Simulation summary

Task: estimate the DFT (PBEsol) result for a (110) slab of V3W5 [P4/mmm] (4.4 Å film).
Answer: density of electronic states g(E) within roughly 0.2 eV on either side of the Fermi level 1.406 states/eV per atom